## TlIn2I3(101) [P21/m]
r2SCAN+rVV10 results
energy of adsorption of CO using the density functional chosen for this attempt: -0.203 eV
bond length of adsorbed CO: 1.129 Å